First-principles data

HSE06 predicts that an O atom (bonded to 2 Si at 1.60 to 1.66 Å with an angle of 165°; 1.3 Å into the amorphous SiO2 from the Si/SiO2 interface at the channel's lower face) in a stack of Al-doped HfO2/SiO2/Si(001) (remark: one small model of the interface) has a q_O (IAO, ground state) of -0.89 e.

HSE06 predicts that an O atom (bonded to 3 Si at 1.74 to 1.83 Å; 1.8 Å from the defect's centre; 6.1 Å into the amorphous SiO2 from the interface) at a Si dangling bond (backed by three O) (charge +1; 4.3 Å into the amorphous SiO2 from the interface) in a stack of SiO2/Si(001) (model 4) (remark: one small model of the interface) has a q_O (IAO, ground state) of -0.86 e.